crystal	space group	case	functional	result
BiMgCsCl6	P312	P = 3 GPa	DD-RSH-CAM	calculated band gap 6.18 eV
Pb5BaO6	C2/m	-	PBEsol	formation energy -1.29 eV/atom
ordered W0.5Mo0.5Se0.75Te1.25	Cm	P = 8 GPa	rev-vdW-DF2	volume 20.8 Å³/atom
Y4BSeS2	P2/m	-	HISS	density of states within about 0.4 eV of the Fermi level 0.220 states/eV per atom